DFT results

Task: estimate the PET-OMat-S (machine-learned potential) result for Sc3AuGa2 (P4/mmm).
Answer: elastic constant C44 61.01 GPa, Poisson's ratio (Hill average) 0.333, longitudinal speed of sound in a polycrystal 4.287 km/s, transverse speed of sound in a polycrystal 2.144 km/s and elastic Debye temperature 267.1 K

Q: What does SevenNet-l3i5 (machine-learned potential) give for Zr4ZnGaC2 (P-6m2)?
A: The elastic constant C44 is 74.07 GPa and the Poisson's ratio (Hill average) is 0.285.

Q: What does r2SCAN+rVV10 give for 2H-WTe2?
A: The elastic constant C44 is 19.15 GPa and the Poisson's ratio (Hill average) is 0.182.

Task: estimate the MACE-MPA-0 (machine-learned potential) result for Pd2 Ti3 (P4/mmm).
Answer: elastic constant C44 66.74 GPa, Poisson's ratio (Hill average) 0.388, longitudinal speed of sound in a polycrystal 5.156 km/s, transverse speed of sound in a polycrystal 2.209 km/s and elastic Debye temperature 295.2 K